Calculated properties

Compound & Space group & Case & Theory & Remark & Result & observed \\
\hline
surface reaction Ir(hfac)(CO)$_2$* -> Ir(hfac)(CO)* + CO* over the (211) facet of Ir precovered with 7.7 O per nm² & - & 1.82 nm² cell, hfac: hexafluoroacetylacetonate & RPBE//rev-vdW-DF2 & the barrier may be far too high, as the path may not begin at the reactant's lowest pose; it binds differently on the clean surface & difference in gas-referenced transition-state energy between the covered and clean surfaces (covered − clean) 3.76 eV & - \\
clean wz-ZnO(10$\bar{1}$0) surface & - & ordered monolayer of the carboxylic acid C13H26O2 (R-COOH → RCOO* + H*, R = dodecyl, H* on a surface anion), coverage 4.47 molecules nm⁻², 3 per surface cell & rev-vdW-DF2 & not checked against measurements & ΔE$_{rxn}$ per molecule (vs uncoated surface + gas, negative if favourable) -2.89 eV; SAM formation energy per area vs the unfunctionalized surface and gas-phase precursor (favorable when negative) -12.9 eV/nm² & - \\
amorphous In-Ga-Zn-O (In:Ga:Zn = 2:1:2) & - & Zn atom (bonded to 4 O; 3.63 Å from the defect) at interstitial H (charge -1; as a hydroxyl; nearest metals Zn at 2.5 Å, In at 2.8 Å, In at 3.0 Å, In at 3.1 Å and Zn at 3.2 Å) & r2SCAN & such values missed their lab check; a learned potential made the glass; metals trap two of the electrons, and in HSE06 such forms are almost never as stable as charge +1 & C_Q (e²qQ/h) of ⁶⁷Zn -16.7 MHz; η (EFG) 0.53 & - \\
added La atom in a-Ta$_{75}$Si$_{25}$ & - & initial guess: largest voids, structure relaxed, mean across sites & r2SCAN & a learned potential made the glass & La Bader charge in the transition state for the lowest-barrier migration hop 0.61 e; V$_B$(La) at the TS of the lowest-E$_a$ hop 20.0 Å3; local magnetic moment of La at the transition state of the lowest-barrier jump 0 μB; distance from La to its nearest atom at the easiest hop's saddle 2.65 Å & - \\
TaSi$_2$ (tantalum disilicide) & #180 & B$_\text{i}$ diffusion & r2SCAN & not checked against measurements & 3D migration energy barrier E$_m$ without zero-point correction 2.18 eV; ZPE-corrected migration barrier for 3D diffusion 2.16 eV & - \\
a-GaZnO (Ga:Zn = 5:1) & - & O atom (neighbours Ga at 1.85 Å (which has 4 O), Ga at 1.90 Å (4 O), Ga at 1.94 Å (3 O); 2.88 Å from the defect) at an O vacancy (charge 0; the missing O was bonded to 2 Ga and 1 Zn; nearest metals Ga at 1.6 Å, Ga at 1.7 Å, Zn at 2.6 Å, Ga at 3.0 Å and Ga at 3.3 Å) & r2SCAN with a full core hole & such values missed their lab check; a learned potential made the glass & O K-edge XAS onset shift vs. the same atom in the defect-free structure -0.33 eV; O K-edge absorption centroid shift relative to the same atom without the defect 0.05 eV & - \\
ordered In$_{0.25}$Al$_{0.75}$As & #215 & Gd atom occupying an In lattice site (GdIn), ordered alloy, under the most favorable growth conditions for the defect, Δμ_Gd = -3.61 eV and Δμ_In = -0.78 eV relative to the elemental phases & r2SCAN with HSE06 band edges & the defect may not keep this charge in a larger cell; the guest's 4f shell is frozen; not checked against measurements & energy of formation for net charge +1 with the electron chemical potential at the VBM 2.50 eV; energy of formation for net charge -1 with the electron chemical potential at the VBM 4.67 eV & - \\
Si$_2$CN$_4$ (silicon carbodiimide nitride) & #41 & Pt atom occupying a Si lattice site (PtSi), atoms exchanged with reservoirs of the pure elements & HSE06 & a hybrid suits this metal reservoir poorly; not checked against measurements & energy of formation for net charge -3 with the electron chemical potential at the VBM 18.25 eV; energy of formation for net charge -4 with the electron chemical potential at the VBM 23.56 eV & - \\
cleavage of the Sc–O bond by HCl in water for the Sc(OH)F(H$_2$O)-OSc(OH)$_2$(H$_2$O) cluster model of Sc$_2$O$_3$ & - & 3 additional explicit water molecules, 1 M preassociated etchant, incoming ligand binds to the metal first & PBE0-D3(BJ)/SMD//B3LYP-D4 & this method missed its lab check; the metal has fewer neighbors than in many solids, so may react far more easily than its film; the metal may hold too few waters; ωB97M-V's barriers on metals are below measured ones; forms with a further bridge, which can be much lower, were left out & overall free-energy barrier ΔG‡ (25 °C, largest climb from the reactants or any earlier minimum) 45.3 kJ/mol; log10 of the reaction rate per bond in 1/s from the Eyring equation at 25 °C with the preassociated etchant complex at 1 M 4.8 & - \\
Si (silicon) & - & O–Se complex (O$_\text{i}$–Se$_\text{Si}$), most favourable atomic arrangement for each defect charge & DD-r2SCAN & - & minimum principal component of the elastic dipole tensor, charge state +2, Fermi level at the valence band maximum (positive for expansion) 5.3 eV; median eigenvalue of P$_{ij}$ for q = +2 and E$_F$ = E$_v$ (positive = lattice expansion) 5.9 eV; maximum eigenvalue of the elastic dipole tensor P$_{ij}$ for q = +2 and E$_F$ = E$_{VBM}$ (positive = expansive) 19.9 eV & - \\
β-Si$_3$N$_4$(0001) with 6.0 F per nm² and 6.0 NH per nm² & - & one impact of a neutral 25 eV Ar atom, at normal incidence onto a 0 K slab, aimed 0.1 Å from the highest Si, flight line 0.93 Å from F (1.1 Å above the top) and 0.10 Å from Si (0.1 Å below the top), depth below the top host atom, heights above it negative & r2SCAN molecular dynamics & one trajectory, not a mean & E$_{kin}$ of the slab at 42.8 fs 8.08 eV; E$_{kin}$ of the slab at 66.8 fs 7.07 eV; E$_{kin}$ of the slab at 84.8 fs 7.10 eV; E$_{kin}$ of the slab at 101.3 fs 7.67 eV; E$_{kin}$ of the slab at 117.8 fs 8.48 eV; E$_{kin}$ of the slab at 134.3 fs 9.58 eV & - \\
prereaction complex for gas-phase formation of RhHClF(PF3) from RhCl(PF3) and HF by oxidative addition (OA) & - & triplet & PW6B95-D3(BJ)//ωB97X-D3(BJ) & not checked against measurements & H(298 K) − ΣH(free reactants, 298 K) -43.4 kJ/mol & - \\
AlIr & #221 & bound He–vacancy pair, with the vacancy on the Al site,, helium with 8 Ir and 6 Al in its coordination shell & PBEsol on rescaled r2SCAN geometries & not checked against measurements; the real crystal is probably full of vacancies, unlike this ideal one & vacancy trapping energy of interstitial helium neglecting zero-point energy (positive when trapping is favorable) 4.13 eV; zero-point-corrected vacancy binding energy E$_{bind}$ of interstitial He (ZPE from r2SCAN, positive when binding is favorable) 4.17 eV & - \\
the gas-phase insertion YCl3 + SiF2 → Y(SiClF2)Cl2 & - & - & CCSD(T)//ωB97X-D3(BJ) & the same calculation in ωB97M-V missed its lab check on transition metals' reaction enthalpies; the bond is only partly broken in the product & heat of reaction ΔH at 298 K -71.4 kJ/mol & - \\
amorphous In-Ga-Zn-O (In:Ga:Zn = 5:1:3) & - & O atom (bonded to 2 In and 2 Zn; 2.92 Å from the defect) at an O vacancy holding one H (charge +1; as H on metal; the missing O was bonded to 4 In; nearest metals In at 2.0 Å, In at 2.0 Å, In at 2.3 Å, In at 3.6 Å and In at 3.6 Å) & r2SCAN & such values missed their lab check; a learned potential made the glass & ¹⁷O QCC (C_Q) 2.66 MHz; η (EFG) 0.15 & - \\
ordered Mg$_{0.5}$Zn$_{0.5}$Se & #115 & Er atom occupying a Mg lattice site (ErMg), ordered alloy, chemical potentials referenced to the elemental phases & rev-vdW-DF2 with HSE06 band edges & the guest's 4f shell is frozen; not checked against measurements & formation energy (E$_F$ = E$_g$/2) -0.56 eV; equilibrium charge state for a mid-gap Fermi level 1 e & - \\
gas-phase dissociative ionization e⁻ + HfCl2(NMe2) → HfCl2 + NMe2⁺ (rearranged) + 2 e⁻ & - & - & CCSD(T)//ωB97X-D3(BJ) & not checked against measurements; spin-contaminated & thermodynamic threshold (T = 0 K) 9.84 eV & - \\
O vacancy near the interface of nitrided SiO2 on 4H-SiC(11-20) & - & 2.0 Å into the amorphous SiO2 from interface 1, at a site bonded to 2 Si, Fermi level at the VBM of 4H-SiC, against O2 molecules & HISS & one site in one model; not checked against measurements & formation energy (q = +2) 5.48 eV; formation energy (q = +1) 6.35 eV; formation energy (q = 0) 5.81 eV & - \\
α-cristobalite SiO2(101) with 4.9 single silanols per nm² & - & band of the O-H stretch of hydrogen-bonded OH bonded to Si (the higher in wavenumber of 2 such; one mode per cell) at the reacting site after the step O-H* + Mo(NMe2)4 → O-Mo(NMe2)3* + HNMe2, 1.6 nm² cell & r2SCAN+rVV10 & such values missed their lab check in r2SCAN+rVV10; the product may have lower forms; rough for a hydrogen-bonded group & fundamental frequency in the Morse oscillator model 3324 cm-1 & - \\
CoAl (cobalt aluminide) & #221 & held under 4 GPa hydrostatic compression & r2SCAN & - & unit-cell edge length a 2.802 Å & CoAl (CsCl type, Pm-3m) at ambient pressure: a = 2.855 Å \\
gaseous H2NO & - & name: aminoxyl radical & binary-encounter-Bethe (BEB) theory on G0W0 levels//ωB97X-D3(BJ) & this method missed its lab check & peak value of the total electron ionisation cross-section Q$_{ion}$ 4.38 Å² & - \\
TiN(111) slab capped by a complete layer of NH in place of the next N plane & - & F atom (bonded to Ti of the surface; one of 2 alike) of reacted XeF2 (split into Xe (with no bond to the surface) and 2 × F (on Ti)), adsorbed at a surface density of 1.08 × 10¹⁴ per cm² & r2SCAN+rVV10 & an idealized termination; other products may be lower & bond length between adsorbate F and surface Ti 1.85 Å; height above the topmost non-hydrogen atom of the adsorbate-free surface 2.3 Å & - \\
m-hafnium oxide & - & W–Ba complex (WHf–BaHf), charge +1, spin 1/2, about C1 symmetry, nucleus: Hf with 8 O at 2.02 to 2.88 Å, 2.17 Å from the atom with the most spin & HSE06 & a lower, rearranged state exists; the isotropic part lacks core polarization & smallest-magnitude principal value of the ¹⁷⁷Hf hyperfine tensor -9.23 MHz; ¹⁷⁷Hf A-tensor eigenvalue of intermediate magnitude -9.59 MHz; principal component of A(¹⁷⁷Hf) with the largest absolute value -11.1 MHz & - \\
O vacancy with added S near the amorphous Al$_2$O$_3$/amorphous InGaZnO$_4$ interface & - & a-InGaZnO$_4$ side of interface 2, d = 0.7 Å & HISS & one site in one model; one charge is only metastable; the passivant doesn't stay bonded at the defect; includes a wider rearrangement of the stack; an unsure charge correction; its depth differs with its charge; the same calculation in HSE06 missed its lab check & +4/+3 CTL referenced to the VBM of amorphous InGaZnO$_4$ 5.14 eV & - \\